First-principles data

| crystal | space group | method | remark | electronic thermal conductivity by Wiedemann Franz at 300 K [W/(m K)] | bulk over shear modulus | longitudinal sound speed [km/s] | transverse sound speed [km/s] | mean sound speed [km/s] | Debye temperature [K] | minimum lattice thermal conductivity [W/(m K)] |
|---|---|---|---|---|---|---|---|---|---|---|
| Zr5Ge3 | P63/mcm, hexagonal | r2SCAN | metallic, and in good metals electrons carry most of the heat | 17 | 1.61 | 5.77 | 3.36 | 3.73 | 410 | 0.95 |
| GaZnTiMg | Pmmm, orthorhombic | r2SCAN | metallic, and in good metals electrons carry most of the heat | 51 | 1.43 | 5.71 | 3.44 | 3.80 | 449 | 1.1 |
| Nb2CS MAX phase | P63/mmc | r2SCAN | metallic, and in good metals electrons carry most of the heat | 16 | 2.00 | 6.88 | 3.77 | 4.20 | 521 | 1.4 |
| AlFe3Si2 | P4/mmm, tetragonal | r2SCAN | metallic, and in good metals electrons carry most of the heat | 87 | 1.60 | 8.29 | 4.84 | 5.37 | 729 | 2.1 |